## amorphous InGaZnO<sub>4</sub> with a low mass density of 5.53 g cm⁻³, In atom (bonded to 5 O; 3.64 Å from the defect) at interstitial H (charge +1; as a hydroxyl; nearest metals Ga at 2.3 Å, Zn at 2.6 Å, Zn at 2.9 Å, Zn at 3.6 Å and Zn at 3.6 Å)
LAK on r²SCAN geometries results
remark: such values missed their lab check, which had only other elements; a learned potential made the glass; includes a lasting rearrangement of the glass
quadrupole coupling C_Q of ¹¹⁵In: 173 MHz